{"formula": "Pd5Te6", "sg": "C2/m", "xc": "r2SCAN", "real part of the dielectric constant at a wavelength of 633 nm": -17, "imaginary part of the dielectric constant at a wavelength of 633 nm": 9.7}
{"formula": "ScTa2Ir9", "sg": "P4/mmm", "xc": "r2SCAN", "real part of the dielectric constant at a wavelength of 633 nm": 15, "imaginary part of the dielectric constant at a wavelength of 633 nm": 21}
{"formula": "Y2FeNiC", "sg": "P4/mmm", "xc": "r2SCAN", "real part of the dielectric constant at a wavelength of 633 nm": 2.8, "imaginary part of the dielectric constant at a wavelength of 633 nm": 17}
{"formula": "KTl2RuBr8", "sg": "P2/m", "xc": "r2SCAN+rVV10", "real part of the dielectric constant at a wavelength of 633 nm": 3.6, "imaginary part of the dielectric constant at a wavelength of 633 nm": 2.2}